Computed values

According to PBEsol, the neutral point defect V_S (site 1 of 3) in a sheet of ordered WSe₀.₂₅S₁.₇₅ (calculated in a cell of 36 atoms) has a calculated largest energy gap near the Fermi level of 1.342 eV and a calculated energy separation between the highest filled and lowest empty states of 1.342 eV. According to LDA, a nanosheet of trigonal HfSSe (space group P3m1, #156) (layer count 2) has a CBM effective mass of 0.35 m0. At the PBE level, monoclinic HfS₈Sn₃ (space group C2/m, #12) (remark: doubtful: it includes the strain energy of another functional's geometry) shows a formation energy of -0.60 eV per atom. At the PBEsol level, the rock salt MgO(110) surface (4.5 Å thick film) shows a calculated band gap of 1.32 eV. In experiments on bulk MgO (NaCl type, Fm-3m), the band gap is 8.0 eV. At the HSE06@PBE level, HfZrO4 (space group P21/m) shows a calculated band gap of 6.23 eV. According to PBEsol, the (11-20) surface of AlInO3 (space group R3c) (5.2 Å film) has an E_surf of 1.30 J m-2. At the r2SCAN+rVV10 level, a nanosheet of hexagonal SeTeW (space group P6₃mc, #186) (layer count 2) (remark: doubtful) shows a valence band maximum below the vacuum level of 4.11 eV. At the PBEsol level, the neutral point defect V_Ga (6-fold site) in monoclinic AlGaO₃ (space group Cm, #8) (calculated in a cell of 30 atoms) shows a total spin moment per cell of 3 μB and a largest on-site spin moment of 0.411 μB. At the PBEsol level, triclinic ordered ScTa₀.₅Nb₀.₅O₄ (space group P1, #1) shows a formation energy of -3.23 eV per atom. According to r2SCAN+rVV10, a neutral Sb vacancy in Ge2InSbTe5 (space group P3m1) (36-atom cell, from the pure elements) has a ΔE_f of 0.07 eV. At the optB88-vdW level, a nanosheet of rhombohedral PdPtSTe (space group R3m, #160) (layer count 2) shows a calculated band gap of 0.00 eV. At the WC level, the θ-Al₂O₃(100) surface (space group C2/m, #12) (5.8 Å thick film) shows a calculated lowest direct band-gap energy E_dir of 4.168 eV. As measured, bulk Al2O3 (α, R-3c) has a band gap of 8.8 eV (direct). At the r2SCAN level, the (101̄0) facet of breithauptite (NiSb) (13.7 Å thick film) (remark: doubtful: it includes the strain energy of another functional's geometry) shows an E_surf of 0.87 J m-2. At the PBEsol level, a neutral Sb interstitial in InGaAlSb3 (space group Imm2) (30-atom cell) shows a greatest distance moved by any host atom of 1.602 Å. According to PBE, the (010) surface of W2MoSi6 (space group Immm) (7.9 Å film) has an E_surf of 2.38 J m-2. According to r2SCAN, lanarkite (O₅Pb₂S) has a formation energy of -1.60 eV per atom. As measured, it has a formation enthalpy of -1182 kJ/mol, or -1.531 eV/atom (lanarkite, 298 K).